Simulation summary

1. magnesium cyanamide (R3̄m, rhombohedral): r²SCAN, of the electrons alone, at long wavelengths birefringence magnitude 0.505, refractive index 1.791
2. Ba₇SrCaSi₁₂O₁₅(CN₂)₆N₈ (P1, triclinic): PBE0, of the electrons alone, at long wavelengths birefringence magnitude 0.168, refractive index 1.725